First-principles data

an extra H atom in amorphous Ru70Ta30, mean over cells, without zero-point energy; PBEsol on rescaled r2SCAN geometries (remark: the same calculation in r2SCAN missed its lab check on diffusion barriers; for H in metallic glasses such barriers are mostly above the measured ones; a learned potential made the glass); activation energy for permeation per atom relative to H₂ gas 0.17 eV; diffusion activation energy E_D 0.57 eV
tetragonal rutile tin dioxide, substitutional In impurity at the Sn site neighboring a substitutional Nb impurity at the Sn site, ground-state structure at each charge state q; DD-r2SCAN (remark: not checked against measurements); (+/0) charge transition level above the VBM 0.86 eV; dε(+1/0)/dP, referenced to the VBM -7 meV/GPa; ∂(E_CBM − ε(+1/0))/∂P 60 meV/GPa
hydroxylated anatase TiO2(001), with 4.7 terminal OH per nm², reaction (O)2Ti(OiPr)2* + H2O → (O)2Ti(OH)(OiPr)* + iPrOH (co-reactant's ligand exchange; following O-H* + Ti(OiPr)4 → O-Ti(OiPr)3* + iPrOH and then O-H* + O-Ti(OiPr)3* → (O)2Ti(OiPr)2* + iPrOH; the grafted Ti is bonded to two O of the surface), 1.28 nm² cell; rev-vdW-DF2//r2SCAN+rVV10 (remark: r2SCAN+rVV10 missed its lab check on barriers); E_a (relative to the adsorbed state) 0.42 eV; energy of the transition state above the separated reactants -0.16 eV; reverse activation barrier measured from the adsorbed final state 0.17 eV; overall reaction barrier, maximum energy rise from any state to a subsequent state, including product desorption 0.90 eV
the aqueous cleavage of the Si-N bond of Si(OSi(OH)3)(OH)2-NHSiH3 (a cluster model of nitride with silica on it) by F⁻ with NH4⁺, 3 further explicit waters, etchant at 1 mol/L, its parts already together, associative path; PBE0-D3(BJ)/SMD//B3LYP-D4 (remark: this method missed its lab check; ωB97M-V's Si-N barriers are far below those from measured etch rates); overall free-energy barrier ΔG‡ (25 °C, largest climb from the reactants or any earlier minimum) 46.9 kJ mol⁻¹; log10 of the per-bond transition state theory rate in s⁻¹ at 25 °C with 1 M preformed etchant complex 4.6
amorphous 3:1:1 indium-gallium-zinc oxide, O atom (neighbours Zn at 1.98 Å (which has 5 O), Zn at 2.08 Å (6 O), In at 2.14 Å (5 O), In at 2.18 Å (5 O)), undefected host, quenched structure no. 8, broadening width 1 eV, energies corrected to reproduce the experimental peak in ZnO; LAK with a full core hole on r2SCAN geometries (remark: such values missed their lab check; a learned potential made the glass); O K-edge XANES onset energy at σ = 0.25 Mb 531.46 eV; absorption-weighted mean photon energy ⟨E⟩ at the O K edge from 528 to 548 eV 538.46 eV; O K-edge NEXAFS peak position (1st of 4) 534.1 eV; O K-edge XAS peak position (peak 2 of 4) 536.8 eV; energy position of peak 3 of 4 in the O K-edge absorption spectrum 542.0 eV; O K-edge XAS peak position (4th of 4 peaks) 546.2 eV
hydroxylated (0001) surface of wurtzite ZnO with 5.6 bridging OH groups per nm², surface O atom (bonded to Zn, and to C of the adsorbate; accepting an H bond from O; 0.6 Å above the adsorbate-free surface's top heavy atom) beside intact adsorbed acetylacetone (enol), surface coverage 0.92 nm⁻²; HSE06 ΔSCF on r2SCAN+rVV10 geometries (remark: the slab has an unscreened polarization field; the slab's own field lowers the top's lines by roughly 0.2 eV against the substrate's; at best metastable, as a reacted form is lower; a bond of the surface opens); O 1s BE (vs. E_vac of the adsorbate-free surface, one-point calibration to experiment) 534.04 eV; oxygen 1s core-electron binding energy shift (ΔCEBE) from the same level in the substrate 0.93 eV
4H-SiC(0001) with bilayer steps and an adsorbed H layer, reaction SiH4(g) + H* → SiH3* + H2(g) (exchange with a surface group; the molecule's Si atom gives one of its own H atoms to the leaving group, and takes the surface's) at a surface C atom at a step's edge, A = 2.62 nm² per surface cell; r2SCAN+rVV10 (remark: not checked against measurements; a higher saddle may lie on the way; the saddle covers only a later part of the step; the saddle covers only part of the step); reverse activation barrier measured from the adsorbed final state 2.73 eV
(101) face of alpha-cristobalite SiO₂ carrying 4.9 hydroxyls per square nanometre as single silanols, Si atom (in C3H9O2Si; bonded to 2 O and C, and to O of the surface) of the adsorbed product of the step O-H* + SiMe(OMe)3 → O-SiMe(OMe)2* + MeOH, surface coverage 0.61 nm⁻²; r2SCAN ΔSCF on r2SCAN+rVV10 geometries (remark: not checked against measurements; the product may have lower forms); core-level Si 2p3/2 binding-energy shift (relative to Si bonded to 3 O and C in gaseous SiMe(OMe)3) 0.85 eV; initial-state part of the Si 2p3/2 shift (relative to Si bonded to 3 O and C in gaseous SiMe(OMe)3) 1.47 eV; final-state (screening) part of the Si 2p3/2 shift (relative to Si bonded to 3 O and C in gaseous SiMe(OMe)3) -0.62 eV
2H-aluminum nitride, substitutional Ti impurity at the Al site neighboring H at an interstitial site, charge -2, spin 1, about Cs symmetry, nucleus: Al with 4 N at 1.82 to 1.91 Å, 3.07 Å from the atom with the most spin, mean of 2 alike; r2SCAN on HSE06 geometries (remark: the isotropic part lacks core polarization); a_iso(²⁷Al) 12.8 MHz; b(²⁷Al) = (A_∥ − A_iso)/2 0.56 MHz
aluminum ad-atom on a free-standing SnO sheet one layer thick; dielectric-dependent range-separated hybrid r2SCAN; preferred charge state when the Fermi level lies at the middle of the band gap 0.00 e; stable charge state, max. 1 e; q_min (stable charge states) -1 e
amorphous 5:1:3 indium-gallium-zinc oxide, Zn atom (bonded to 5 O; 2.30 Å from the defect) at interstitial H (charge -1; as a hydroxyl; nearest metals Zn at 2.3 Å, In at 2.6 Å, Ga at 2.8 Å, In at 2.9 Å and Zn at 3.0 Å); r2SCAN (remark: such values missed their lab check; a learned potential made the glass; it may ionize in a larger cell; metals trap two of the electrons, and in HSE06 such forms are almost never as stable as charge +1); C_Q (e²qQ/h) of ⁶⁷Zn -11.5 MHz; EFG asymmetry parameter η 0.17
the reaction Al(N(CH3)2)2(iPr-amd)* → Al(N(CH3)2)2* + iPr-amd* on Al/Cu-terminated θ-CuAl2(101), iPr-amd: N,N'-diisopropylacetamidinate; harmonic transition-state theory on RPBE//rev-vdW-DF2 (remark: the surface itself rearranges; DFT didn't follow the whole path); common logarithm of the rate constant of the back reaction in s⁻¹ per site, at 300 °C and unit coverages -0.3; common logarithm of the reaction probability per molecule striking the surface from the gas at 300 °C -26.1
surface reaction MoCl₅* + SiH₃* → MoCl₄* + SiH₃Cl* on the mixed Mo/Si-terminated (110) surface of tetragonal MoSi₂; r2SCAN+rVV10//rev-vdW-DF2 (remark: this method puts whole depositions too far uphill); surface reaction energy ΔE, each adsorbate in its own cell -0.47 eV
reaction AlH₃(N(CH₃)₃)* → AlH₂(N(CH₃)₃)* + H* on Ir(111) precovered with 6.8 Cl per nm², in-plane cell area 1.03 nm²; harmonic transition-state theory on r2SCAN+rVV10//rev-vdW-DF2 (remark: the same calculation in rev-vdW-DF2 missed its lab check on clean surfaces' barriers; the saddle has no imaginary mode on a rigid slab; may be too fast, as any rise to the separated fragments isn't counted); log10 of the reactive sticking coefficient at 300 °C, neglecting site blocking by the layer 0.0
free-standing (101) slab of tetragonal (P42/nmc) Hf₀.₅Zr₀.₅O₂ with 5 cation layers, 3.6 x 3.6 x 5.2 Å reference cell for hkl, interleaved Hf and Zr planes, top and bottom surfaces each with 6 H₂O adsorbed per 45 Å² cell; one-shot HSE06 on r2SCAN+rVV10 orbitals and geometries (remark: the same calculation in r2SCAN+rVV10 missed its lab check; the bare film is only metastable); reaction energy per H₂O taken up by the bare film (negative if exothermic) -0.831 eV
ZnEt2 adsorbed on InP(100)-(2×2), ending in P dimers with one H each, molecularly adsorbed at 0.72 per nm²; RPBE-D3//r2SCAN+rVV10 (remark: not checked against measurements); adsorption energy (negative if bound) -0.80 eV
amorphous In-Zn-O with In:Zn = 1:2, In atom (bonded to 5 O at 2.06 to 2.33 Å), pristine structure from quench run 5; r2SCAN with semicore states (remark: such values missed their lab check, which had only other elements; a learned potential made the glass); ¹¹⁵In C_Q -302 MHz
Mo2C (space group Pbcn), F trapped at a vacancy of C; RPBE on rescaled r2SCAN geometries (remark: not checked against measurements); log10 of the vacancy concentration per host atom required to trap 50% of the F at 100 °C -9.3; log10 of the vacancy concentration per host atom required to trap 50% of the F at 400 °C -5.0; log10 of the vacancy concentration per host atom required to trap 50% of the F at 800 °C -3.0
Pt(PF₃)₂* dissociation into Pt(PF₃)* and PF₃* on Pt(111); rev-vdW-DF2 (remark: this method puts whole depositions too far uphill); surface reaction energy ΔE, each adsorbate in its own cell -0.08 eV
bare CoO(100), reaction Co(Me2amd)* + H(Me2amd)(g) → Co(Me2amd)2* + H* (on O) (Me2amd = N,N'-dimethylacetamidinate) at a top Co atom (originally bonded to 5 O), 1.42 nm² cell; r2SCAN+rVV10 (remark: not checked against measurements; a state may be metastable; crowded by its periodic images; includes a rearrangement of the surface); reaction energy of the ligand uptake step -1.55 eV
bare Cu2O(111), reaction WF6 → WF5* + F* (dissociative adsorption), in-plane supercell area of 1.24 nm²; r2SCAN+rVV10 (remark: not checked against measurements; other bonds change too); product energy relative to the isolated reactants -1.47 eV
amorphous In-Zn oxide (In:Zn = 2:1), In atom (with a share of the trapped electrons; neighbours O at 2.12, 2.12 and 2.18 Å; nearest metal In at 2.85 Å; 3.11 Å from the defect) at interstitial H (charge -1; as a hydroxyl; nearest metals Zn at 2.4 Å, In at 2.5 Å, Zn at 2.6 Å, In at 2.8 Å and In at 3.1 Å); LAK ΔSCF on r2SCAN geometries (remark: not checked against measurements; a learned potential made the glass; metals trap two of the electrons, and in HSE06 such forms are almost never as stable as charge +1; includes a lasting rearrangement of the glass; without the cell's charged background, about 0.2 eV higher per unit of positive charge); In 3d chemical shift in binding energy, referenced to the average of all In sites in the defect-free film -0.01 eV
diamond-cubic germanium, substitutional C dopant neighboring the vacancy, at the measured lattice, charge -3, spin 1/2, about Cs symmetry, nucleus: Ge with 4 Ge at 2.45 to 2.46 Å, 5.8 Å from the atom with the most spin, mean of 2 alike; DD-PBE0 on HSE06 geometries (remark: the isotropic part lacks core polarization); isotropic ⁷³Ge hyperfine constant -1.75 MHz; ⁷³Ge dipolar hyperfine constant T (A∥ = a_iso + 2T) -0.96 MHz
F hopping along the Ir/TiN coincidence interface (Ir(111) ∥ TiN(111), Ti-terminated), near-coincidence 16:13 cell, rotated through 13.9°, TiN layer under 0.8% and 0.8% in-plane strain; PBEsol (remark: the same calculation in r2SCAN missed its lab check; an idealized interface; metastable, as the host can rebuild around the defect); activation energy in the easiest direction minus the bulk value -1.17 eV; activation energy of the triple product sδD_gb minus that of bulk diffusion (easiest direction) -4.13 eV
amorphous 1:4:1 indium-gallium-zinc oxide, O atom (bonded to 3 Ga; 3.68 Å from the defect) at an O vacancy (charge +2; the missing O was bonded to 3 Ga; nearest metals Ga at 1.7 Å, Ga at 2.3 Å, Ga at 2.3 Å, Ga at 3.4 Å and Ga at 3.6 Å); HSE06 on r2SCAN geometries (remark: such values missed their lab check; a learned potential made the glass); C_Q (e²qQ/h) of ¹⁷O 3.85 MHz
amorphous 3:1:2 indium-gallium-zinc oxide, O atom (bonded to 4 In; 3.95 Å from the defect) at interstitial H (charge -1; as H on metal; nearest metals Zn at 1.7 Å, In at 1.8 Å, In at 2.8 Å, In at 2.8 Å and Ga at 3.4 Å); LAK on r2SCAN geometries (remark: such values missed their lab check; a learned potential made the glass; usually not the lowest form at this charge); C_Q (e²qQ/h) of ¹⁷O 3.28 MHz
Mo-O bond breaking by acid hydrolysis (H₃O⁺, aqueous) in the MoO₂(OH)-OMoO₂OH cluster model of MoO₃, with 1 more explicit water and 1 M etchant, by hydrolysis; ωB97M-V/C-PCM//B3LYP-D4 (remark: this method missed its lab check; in ωB97M-V/SMD it lies below a neighboring minimum, so is no barrier from that side; includes the metal's uptake of water; the metal may hold too few waters; with so few waters the separated reactants lie too high, so the etchant seems too reactive; forms with a further bridge, which can be much lower, were left out); Gibbs free energy of the TS relative to separated reactants, Mo-O cleavage with H transfer, at 25 °C 52.5 kJ mol⁻¹
O_i near the amorphous SiO₂/amorphous InGaZnO₄ interface, model 2, 6.3 Å into the amorphous InGaZnO4 from interface 2, bonded to 1 Ga + 1 In + 1 Zn at charge +2, bonded to 1 Ga + 1 In + 1 Zn at charge -2; r2SCAN (remark: one site in one model; the defect moves or rebonds away from this site; its depth differs with its charge; the same calculation in HSE06 missed its lab check); effective correlation energy U_eff at charge state 0 0.75 eV
amorphous In-Ga-O with In:Ga = 3:1, Ga atom (bonded to 5 O; 3.39 Å from the defect) at interstitial H (charge -1; as H on metal; nearest metals In at 1.9 Å, In at 2.0 Å, Ga at 2.7 Å, In at 3.2 Å and In at 3.2 Å); HSE06 on r2SCAN geometries (remark: such values missed their lab check; a learned potential made the glass; usually not the lowest form at this charge; includes a lasting rearrangement of the glass); quadrupole interaction constant C_Q of the ⁷¹Ga nucleus -17.5 MHz
InGaZnO₄ (amorphous, 6.9 surface OH per nm²), C atom (bonded to 3 H and Pt; one of 3 alike) of intact adsorbed Pt(MeCp)Me3, surface coverage 0.86 nm⁻²; r2SCAN+rVV10 (remark: one small patch, and a learned potential made the glass; the surface is metastable, as it has a lower form; partly dissociated, with a bond stretched by over 18%; a bond of the surface opens); r(C-H) 1.09 Å; r(C-Pt) 2.02 Å; height relative to the topmost heavy atom of the surface before adsorption 2.8 Å
amorphous Ga-Zn-O with Ga:Zn = 5:1, Zn atom (bonded to 4 O at 1.95 to 2.10 Å), pristine structure from quench run 7; r2SCAN with semicore states (remark: such values missed their lab check; a learned potential made the glass; the sign means little, as η is near 1); C_Q (e²qQ/h) of ⁶⁷Zn -18.3 MHz
GaAs(110) (clean surface), etch step *GaCl + Cl2(g) → *GaCl-Cl + Cl (on 1 As), where Cl is shared with Ga (Cl2 splitting its Cl-Cl bond; once the site has reacted with 1 Cl2), simulation cell of 1.35 nm²; RPBE//r2SCAN+rVV10 (remark: not checked against measurements; a barrierless path may exist; a higher saddle may lie on the way; a lower path may exist; the molecule first splits at other atoms; the saddle covers only a later part of the step); kinetic barrier from the starting point of the reaction pathway 0.71 eV; ΔE_TS vs. isolated reactants -1.17 eV